Computed values

CdHgS2 [R3m], lattice fixed to that of HgZnS2
functional: PBEsol+D3(BJ)
electron effective mass: 0.05 m0

PbSrBa2S4 [P2/m]
functional: SCAN+rVV10
remark: doubtful
electron effective mass: 0.48 m0